interstitial O solute at the asymmetric grain boundary in MnP-type NiSi with boundary planes (2 -3 5) and (-1 0 -1) and misorientation angle 104°, site ranked 111 of 156 from the most stable by a learned potential, 0.79 solute atoms per nm²
functional: RPBE
remark: not checked against measurements; may depend on the cell's size
E(segregated) − E(most stable site in bulk NiSi): -0.29 eV